DFT-r2SCAN gives Ga2NiHf6 (P-62m) (-1% uniaxial deformation along [0001]) a volume of 19.0 Å³/atom.